Simulation summary

| Crystal | Symmetry | System | Functional | Remark | Result |
|---|---|---|---|---|---|
| bare Ir(111) | - | surface Ir atom (bonded to 9 Ir, and to C of the adsorbate; 0.1 Å above the adsorbate-free surface's top heavy atom; one of 3 alike) beside intact adsorbed HfCp(NMe2)3, coverage 0.98 per nm² | r2SCAN on r2SCAN+rVV10 geometries | partly dissociated, with a bond stretched by over 18% | net Bader charge of the iridium atom in the ground state 0.04 e; net Bader charge of the core-ionized iridium atom, core-hole charge included -0.13 e |
| interstitial Ir in amorphous GeO₂ | - | q = -1, average of the lowest-energy sites of the cells | r2SCAN | a learned potential made the glass | net atomic charge of Ir from Bader analysis 0.33 e; net magnetic moment (spin) 0.0 μB |
| an extra Ir atom in amorphous La2Si2O7 | - | charge 0, mean over cells | r2SCAN | a learned potential made the glass | Bader charge of Ir in the initial-state minimum before the hop -0.03 e; net spin moment at the initial site of the migration path 1 μB; nearest-neighbour distance of Ir in the initial state of migration 1.93 Å; E_strain of the glass (initial state of migration) 1.10 eV |
| an extra Ir atom in amorphous MgAl2O4 | - | charge +1, mean over cells' lowest sites | r2SCAN | a learned potential made the glass | net atomic charge of Ir from Bader analysis 0.15 e; net magnetic moment (spin) 0.0 μB |
| tetragonal Al₃Nb | I4/mmm | Ir diffusion via vacancies, substitutional on the Al site, paired with V_Al | r2SCAN | - | QTAIM (Bader) net atomic charge of Ir at the saddle point -2.41 e; local magnetic moment on Ir in the transition state 0 μB; saddle-point relaxation volume -4.1 Å³; closest Ir-Al contact in the saddle-point configuration 2.56 Å; closest Ir-Nb contact in the saddle-point configuration 2.66 Å |